formula & symmetry & method & result \\
\hline
PtIrGe$_{2}$ & #31 & r2SCAN & Ir 5d PDOS per atom integrated over occupied states 8.1; occupied Ir 5d band centre relative to E$_{F}$ -3.19 eV; Pt 5d PDOS per atom integrated over occupied states 8.9; occupied Pt 5d band centre relative to E$_{F}$ -4.32 eV; Ge 4s PDOS per atom integrated over occupied states 1.4; occupied Ge 4s band centre relative to E$_{F}$ -9.51 eV \\
NpULi$_{2}$N$_{4}$ & #119 & r2SCAN & Np 5f PDOS per atom integrated over occupied states 3.7; band center ε_5f − E$_{VBM}$ of occupied Np states -1.21 eV; N 2p PDOS per atom integrated over occupied states 3.8; band center ε_2p − E$_{VBM}$ of occupied N states -3.04 eV \\
Pd7InAs2Te2 & I4/mmm & r2SCAN & As 4s PDOS per atom integrated over occupied states 1.7; occupied As 4s band centre relative to E$_{F}$ -11.45 eV; As 4p PDOS per atom integrated over occupied states 3.4; occupied As 4p band centre relative to E$_{F}$ -3.73 eV; Te 5s PDOS per atom integrated over occupied states 1.8; occupied Te 5s band centre relative to E$_{F}$ -11.56 eV \\
SbAsO4 & P21/c & r2SCAN & As 4p PDOS per atom integrated over occupied states 1.2; band center ε_4p − E$_{VBM}$ of occupied As states -5.36 eV; O 2p PDOS per atom integrated over occupied states 5.0; band center ε_2p − E$_{VBM}$ of occupied O states -3.25 eV \\
AlIrTi & #194 & r2SCAN & Ti 3d PDOS per atom integrated over occupied states 2.8; occupied Ti 3d band centre relative to E$_{F}$ -2.18 eV; Ir 5d PDOS per atom integrated over occupied states 8.2; occupied Ir 5d band centre relative to E$_{F}$ -3.20 eV; Al 3p PDOS per atom integrated over occupied states 2.3; occupied Al 3p band centre relative to E$_{F}$ -3.70 eV \\
La$_{6}$CmO$_{12}$ & #148 & r2SCAN & La 5d PDOS per atom integrated over occupied states 1.1; band center ε_5d − E$_{VBM}$ of occupied La states -1.81 eV; La 4f PDOS per atom integrated over occupied states 0.2; band center ε_4f − E$_{VBM}$ of occupied La states -0.85 eV; per-atom curium 6d orbital population (occupied states) 1.5; occupied Cm 6d band center relative to the VBM -2.80 eV \\
C15H9F5N2O2 & P-1 & r²SCAN+rVV10 & C 2p PDOS per atom integrated over occupied states 2.5; band center ε_2p − E$_{VBM}$ of occupied C states -5.28 eV; H 1s PDOS per atom integrated over occupied states 0.6; band center ε_1s − E$_{VBM}$ of occupied H states -6.00 eV; O 2p PDOS per atom integrated over occupied states 4.7; band center ε_2p − E$_{VBM}$ of occupied O states -3.27 eV \\
Ga$_{4}$Pd$_{8}$Y & #139 & r2SCAN & Ga 4p PDOS per atom integrated over occupied states 2.2; occupied Ga 4p band centre relative to E$_{F}$ -4.01 eV \\
RaH$_{2}$Br$_{4}$ & #43 & r²SCAN+rVV10 & H 1s PDOS per atom integrated over occupied states 0.6; band center ε_1s − E$_{VBM}$ of occupied H states -5.09 eV; Br 4p PDOS per atom integrated over occupied states 5.5; band center ε_4p − E$_{VBM}$ of occupied Br states -1.47 eV \\
GdCu2O4 & C2/c & r2SCAN & O 2p PDOS per atom integrated over occupied states 5.0; band center ε_2p − E$_{VBM}$ of occupied O states -3.47 eV \\
NiNb$_{3}$ & #65 & r2SCAN & Nb 4d PDOS per atom integrated over occupied states 4.3; occupied Nb 4d band centre relative to E$_{F}$ -1.92 eV; Ni 3d PDOS per atom integrated over occupied states 8.8; occupied Ni 3d band centre relative to E$_{F}$ -2.11 eV \\
Au$_{6}$Ag$_{5}$Ge & #71 & r2SCAN & Ag 4d PDOS per atom integrated over occupied states 9.9; occupied Ag 4d band centre relative to E$_{F}$ -4.65 eV; Au 5d PDOS per atom integrated over occupied states 9.8; occupied Au 5d band centre relative to E$_{F}$ -4.40 eV; Ge 4s PDOS per atom integrated over occupied states 1.8; occupied Ge 4s band centre relative to E$_{F}$ -8.17 eV \\
C$_{12}$H$_{14}$Cl$_{2}$O$_{4}$ & #15 & r²SCAN+rVV10 & C 2p PDOS per atom integrated over occupied states 2.6; band center ε_2p − E$_{VBM}$ of occupied C states -4.91 eV; H 1s PDOS per atom integrated over occupied states 0.7; band center ε_1s − E$_{VBM}$ of occupied H states -4.57 eV; O 2p PDOS per atom integrated over occupied states 4.4; band center ε_2p − E$_{VBM}$ of occupied O states -3.95 eV \\
Tb6NiBr10 & P-1 & r²SCAN+rVV10 & Tb 5d PDOS per atom integrated over occupied states 1.9; band center ε_5d − E$_{VBM}$ of occupied Tb states -2.97 eV; Ni 3d PDOS per atom integrated over occupied states 8.6; band center ε_3d − E$_{VBM}$ of occupied Ni states -2.49 eV; Br 4p PDOS per atom integrated over occupied states 5.4; band center ε_4p − E$_{VBM}$ of occupied Br states -4.97 eV \\
Al$_{7}$Hf & #225 & r2SCAN & Hf 5d PDOS per atom integrated over occupied states 3.5; occupied Hf 5d band centre relative to E$_{F}$ -2.71 eV; Al 3p PDOS per atom integrated over occupied states 2.1; occupied Al 3p band centre relative to E$_{F}$ -4.26 eV \\
SnHf$_{4}$Te$_{5}$ & #12 & r²SCAN+rVV10 & Hf 5d PDOS per atom integrated over occupied states 3.0; occupied Hf 5d band centre relative to E$_{F}$ -3.20 eV; Sn 5s PDOS per atom integrated over occupied states 1.3; occupied Sn 5s band centre relative to E$_{F}$ -8.54 eV; Sn 5p PDOS per atom integrated over occupied states 3.2; occupied Sn 5p band centre relative to E$_{F}$ -3.09 eV \\
KO$_{2}$ & #15 & r2SCAN & K 3p PDOS per atom integrated over occupied states 6.0; band center ε_3p − E$_{VBM}$ of occupied K states -13.13 eV; O 2p PDOS per atom integrated over occupied states 4.2; band center ε_2p − E$_{VBM}$ of occupied O states -4.18 eV \\
C$_{6}$H$_{5}$N$_{2}$O$_{6}$Rb & #14 & r²SCAN+rVV10 & N 2p PDOS per atom integrated over occupied states 1.9; band center ε_2p − E$_{VBM}$ of occupied N states -7.92 eV; H 1s PDOS per atom integrated over occupied states 0.6; band center ε_1s − E$_{VBM}$ of occupied H states -6.19 eV \\
Ti2Pt2InAl & P-6m2 & r2SCAN & In 5p PDOS per atom integrated over occupied states 2.5; occupied In 5p band centre relative to E$_{F}$ -3.63 eV; Al 3p PDOS per atom integrated over occupied states 2.5; occupied Al 3p band centre relative to E$_{F}$ -3.49 eV \\
MoVSr$_{2}$O$_{6}$ & #65 & r²SCAN+U & V 3d PDOS per atom integrated over occupied states 3.0; band center ε_3d − E$_{VBM}$ of occupied V states -4.21 eV; Mo 4d PDOS per atom integrated over occupied states 3.8; band center ε_4d − E$_{VBM}$ of occupied Mo states -4.90 eV; O 2p PDOS per atom integrated over occupied states 5.1; band center ε_2p − E$_{VBM}$ of occupied O states -4.52 eV \\
BiRb$_{2}$Cs & #225 & r²SCAN+rVV10 & Cs 5p PDOS per atom integrated over occupied states 6.0; band center ε_5p − E$_{VBM}$ of occupied Cs states -10.37 eV; Rb 4p PDOS per atom integrated over occupied states 6.0; band center ε_4p − E$_{VBM}$ of occupied Rb states -12.31 eV; Bi 6s PDOS per atom integrated over occupied states 1.8; band center ε_6s − E$_{VBM}$ of occupied Bi states -8.91 eV \\
Zn$_{2}$Mg$_{3}$Ca$_{4}$ & #12 & r2SCAN & Zn 3d PDOS per atom integrated over occupied states 10; occupied Zn 3d band centre relative to E$_{F}$ -7.34 eV \\
SnCrBiO$_{6}$ & #102 & r²SCAN+U & Sn 5s PDOS per atom integrated over occupied states 0.6; band center ε_5s − E$_{VBM}$ of occupied Sn states -7.03 eV; Sn 5p PDOS per atom integrated over occupied states 0.9; band center ε_5p − E$_{VBM}$ of occupied Sn states -4.59 eV; O 2p PDOS per atom integrated over occupied states 5.0; band center ε_2p − E$_{VBM}$ of occupied O states -3.10 eV \\
Ba$_{2}$SiSe$_{4}$ & #40 & r²SCAN+rVV10 & Ba 5p PDOS per atom integrated over occupied states 6.0; band center ε_5p − E$_{VBM}$ of occupied Ba states -12.14 eV; Si 3p PDOS per atom integrated over occupied states 2.3; Se 4p PDOS per atom integrated over occupied states 5.0; band center ε_4p − E$_{VBM}$ of occupied Se states -1.41 eV \\